trigonal KAgTcCl6 in P-31c, No. 163 | r2SCAN+rVV10 | site-averaged Tc spin moment (incl. induced contributions): 3 μ_B
tetragonal MoFe2Ni in P4/mmm, No. 123 | DFT-r2SCAN | site-averaged Fe spin moment (incl. induced contributions): 1.09 μ_B
monoclinic Co(NO3)2·2H2O in P2_1/c, No. 14 | r2SCAN+U+rVV10 | site-averaged Co spin moment (incl. induced contributions): 3 μ_B
tavorite-type Fe(SO4)(OH) | r2SCAN+U | site-averaged Fe spin moment (incl. induced contributions): 5 μ_B
orthorhombic Ca7IrN6 in Ibam, No. 72 | DFT-r2SCAN | site-averaged Ir spin moment (incl. induced contributions): 2.45 μ_B
orthorhombic FeInGaO4 in Imma, No. 74 | r2SCAN+U | site-averaged Fe spin moment (incl. induced contributions): 4 μ_B
cubic Sr3Co4Si4 in I-43m, No. 217 | DFT-r2SCAN (remark: With all its spins parallel, the crystal lies 9.1 meV per spin above this order in r2SCAN, which is far less than in the model. So its spins don't follow the model, and none of these values can be relied on) | site-averaged Co spin moment (incl. induced contributions): 0.81 μ_B
orthorhombic TlNiO3 in Pnma, No. 62 | DFT-r2SCAN | site-averaged Ni spin moment (incl. induced contributions): 1 μ_B